| Compound | Symmetry | Theory | Result |
|---|---|---|---|
| TaN (tantalum nitride) | P-62m, no. 189 | PET-MAD-S 1.6 (machine-learned potential) | elastic modulus C44 182.9 GPa; VRH Poisson's ratio 0.239; polycrystalline P-wave velocity 6.011 km s⁻¹; aggregate shear-wave velocity VS 3.521 km s⁻¹; Debye temperature derived from elastic moduli 515.6 K |
| Sc2O3 (scandium oxide) | R-3c, no. 167 | rigid-ion Morse (force field) | elastic modulus C44 111.8 GPa |